Compound; Symmetry; Case; Functional; Remark; Formation energy E_f [eV]
Zn2SeTe; P3m1; neutral Te vacancy (site 2 of 2), 32-atom cell, from the pure elements; r2SCAN meta-GGA; doubtful: it includes the strain energy of another functional's geometry; 3.3
AlGa2P3; P3m1; point defect Vac_Al⁰, 24-atom simulation cell, with respect to the elemental phases; DFT (PBE); -; 4.6
Ga2S2Te; I4_1md; point defect Li_i⁰, 30-atom simulation cell, with respect to the elemental phases; r2SCAN meta-GGA; doubtful: it includes the strain energy of another functional's geometry; -0.1
vacancy-ordered double perovskite WRb2Cl6; Fm-3m; point defect Rb_i⁰, 36-atom simulation cell, with respect to the elemental phases; SCAN; doubtful: it includes the strain energy of another functional's geometry; -0.2